Simulation summary

When a C atom (in C7H20NSi, which has no bond to the surface; bonded to 3 H and C; one of 2 alike) of reacted SiMe3(NEt2) (turned into C7H20NSi (with H from the slab, with no bond to the surface)) on amorphous SiO2 with 4.1 OH per nm² (coverage 0.69 per nm²) is calculated with PBEsol ΔSCF on r2SCAN+rVV10 geometries (remark: not checked against measurements; one small patch, and a learned potential made the glass; the surface is metastable, as it has a lower form; other products may be lower), the core-level C 1s binding-energy shift (relative to C bonded to 3 H and C in gaseous SiMe3(NEt2)) is 0.77 eV.